Computed values

## amorphous InGaZnO4, In atom (bonded to 6 O; 3.62 Å from the defect) at interstitial H (charge -1; as H on metal; nearest metals Zn at 1.7 Å, Ga at 1.7 Å, Ga at 3.1 Å, In at 3.4 Å and In at 3.4 Å)
r²SCAN results
remark: such values missed their lab check, which had only other elements; a learned potential made the glass; usually not the lowest form at this charge; includes a lasting rearrangement of the glass
quadrupole coupling C_Q of ¹¹⁵In: 199 MHz
field-gradient asymmetry η: 0.81